{"compound": "In5P4As", "space_group": "R-3m", "method": "DFT (PBEsol)", "remark": "without LO-TO splitting", "highest optical phonon frequency at Γ [cm^-1]": 247}
{"compound": "NiNb (101)", "space_group": "P4/mmm", "system": "13.2 Å thick film", "method": "HSE06 hybrid DFT", "electronic density of states near the Fermi level (within about 0.2 eV) [states/eV per atom]": 0.786}
{"compound": "CoV8 (110)", "space_group": "I4/mmm", "system": "18.5 Å thick film", "method": "GAM", "electronic density of states near the Fermi level (within about 0.2 eV) [states/eV per atom]": 1.249}
{"compound": "Ni5PdFe4", "space_group": "Pmmm", "method": "DFT (PBEsol)", "ΔEf [eV atom⁻¹]": -0.03}
{"compound": "InScMgS4", "space_group": "Imma", "system": "Cl atom occupying a S lattice site (next to 1 In, 1 Mg and 2 Sc), site fraction 1/16", "method": "HSE06 hybrid DFT", "computed largest gap near EF [eV]": 1.615, "computed gap between the highest occupied and lowest unoccupied levels [eV]": 0.000}
{"compound": "Ag2HgSeI2", "space_group": "Cmc21", "method": "r2SCAN meta-GGA", "electron effective mass m* [m0]": 0.26}
{"compound": "Ba2AuGa3Al4", "space_group": "P-4m2", "system": "La substituting for Ba, 1 in 8", "method": "r²SCAN+rVV10+SOC", "remark": "doubtful: it includes the strain energy of another functional's geometry", "substitution energy E_sub [eV]": -0.67}
{"compound": "Mo2W4Ta3", "space_group": "P-3m1", "method": "r2SCAN meta-GGA", "ΔEf [eV atom⁻¹]": -0.08}
{"compound": "AuPt5V4 (110)", "space_group": "P4/mmm", "system": "3.8 Å thick film", "method": "r²SCAN+SOC", "work function Φ [eV]": 4.89}
{"compound": "Ru3Sc4Si", "space_group": "P4/mmm", "system": "neutral O interstitial defect, relative to the pure elements, supercell of 32 atoms", "method": "DFT (PBEsol)", "formation energy [eV]": -3.33}
{"compound": "La3N2S", "space_group": "P-3m1", "system": "neutral S monovacancy, relative to the pure elements, supercell of 24 atoms", "method": "SevenNet-0 (machine-learned potential)", "formation energy [eV]": 4.24}
{"compound": "rubidium difluoroiodate (RbIO2F2)", "space_group": "Pca2_1", "system": "neutral O monovacancy (2-fold site), relative to the pure elements, supercell of 24 atoms", "method": "HSE06 hybrid DFT", "formation energy [eV]": 1.30}
{"compound": "NiLa2Ba2Te2O12", "space_group": "R-3", "system": "neutral La on the Te site, relative to the pure elements, supercell of 38 atoms", "method": "r2SCAN meta-GGA", "formation energy [eV]": 0.20}
{"compound": "Zn2SiF8 (001)", "space_group": "C2/m", "system": "8.5 Å thick film", "method": "DFT (PBEsol)", "ionization energy [eV]": 8.54}
{"compound": "CoMg14Ge13O42", "space_group": "R3", "method": "r2SCAN meta-GGA", "maximum spin magnetic moment on a single atom [μ_B]": 3.228}
{"compound": "trinickel silicide (Ni3Si)", "space_group": "I4/mmm", "system": "(100) facet, 7.0 Å thick film", "method": "r²SCAN+rVV10", "surface energy σ [J m⁻²]": 2.67}